First-principles data

- SrSn(PO₄)₂ [#12]: HSE06 hybrid DFT electronic permittivity 2.70, refractive index 1.64, birefringence 0.025, reflectance below the gap 0.059, electronic polarisability 13.8 Å³ per formula unit
- RbSn₂Br₅ [#140], electrons: r2SCAN with spin–orbit coupling Seebeck coefficient at 600 K (doping 1e+18 per cm³) -553 μV/K, Seebeck coefficient at 600 K (doping 1e+19 per cm³) -355 μV/K, Seebeck coefficient at 600 K (doping 1e+20 per cm³) -163 μV/K, Seebeck coefficient at 600 K (doping 1e+21 per cm³) -71 μV/K
- Cd5Te4Se [P3m1], at 300 K: r2SCAN+rVV10 frequency below which heat is carried in 100 nm grains (50%) 32 cm-1, frequency below which heat is carried in 100 nm grains (90%) 86 cm-1
- Na2Te2O5 [C2/c]: r2SCAN meta-GGA (remark: without LO-TO splitting) highest zone-center phonon 793 cm⁻¹
- Mn(SO₄)₂ [#12]: r2SCAN+U+rVV10 energy above hull 63 meV/atom, density 3.02 g/cm³
- AlRhO3 [P63/mmc], holes: r2SCAN with spin–orbit coupling (remark: The holes are so heavy that they may hop rather than move in bands, which the calculation assumes) highest power factor over relaxation time (300 K) 18 ×10¹⁰ W/(m K² s), highest power factor over relaxation time (600 K) 18 ×10¹⁰ W/(m K² s), highest power factor over relaxation time (900 K) 16 ×10¹⁰ W/(m K² s)
- beta-PtO₂, electrons: r2SCAN with spin–orbit coupling (remark: The undoped crystal's own electrons and holes change the coefficient by 10 μV/K or more up to 10¹⁸ per cm³ at 600 K and up to 10²⁰ at 900 K, and the second set's often at heavier doping and lower temperature too. Those values hang on the gap, and on giving electrons and holes the same relaxation time. r2SCAN usually makes a gap too narrow. HSE06 gives these bands a gap of 2.04 eV) Seebeck coefficient at 300 K (doping 1e+18 per cm³) -729 μV/K, Seebeck coefficient at 300 K (doping 1e+19 per cm³) -531 μV/K, Seebeck coefficient at 300 K (doping 1e+20 per cm³) -338 μV/K, Seebeck coefficient at 300 K (doping 1e+21 per cm³) -168 μV/K
- Mg₂Mn₂Ta₂O₉ [#165], absolute temperature 600 K: r2SCAN+U lattice thermal conductivity 2.9 W/(m K), isotopically pure lattice thermal conductivity 2.9 W/(m K), lattice thermal conductivity in 100 nm grains 2.3 W/(m K), lattice thermal diffusivity 0.84 mm²/s, isochoric heat capacity 3.40 MJ/(m³ K), heat capacity weighted anharmonic linewidth percent of frequency 5.3